Calculated properties

We ran r2SCAN+SOC on Ti_Nb^× in TiNbCSn in #164 (32-atom cell, from the pure elements) (remark: doubtful: it includes the strain energy of another functional's geometry) and found that its formation energy is -0.74 eV.